Simulation summary

AlN, pair made of a Ti atom occupying an Al lattice site and a Hf atom occupying an Al lattice site, charge +1, spin 1/2, about Cs symmetry, nucleus: Al with 4 N at 1.88 to 1.93 Å, 2.99 Å from the atom with the most spin; PBEsol on HSE06 geometries; aluminum-27 nuclear quadrupole coupling eQV_zz/h 4.24 MHz; net spin within the atom's Voronoi cell 0.011 electrons
alpha-Al2O3 (space group R-3c), C on Al's site next to Hf on Al's site, charge +1, spin 1/2, about C3 symmetry, nucleus: Al with 6 O at 1.77 to 2.21 Å, 3.0 Å from the atom with the most spin, mean of 3 alike; HSE06 (remark: this charge is never the stable one; the sign means little, as η is near 1); aluminum-27 nuclear quadrupole coupling eQV_zz/h -7.17 MHz; η_EFG 0.96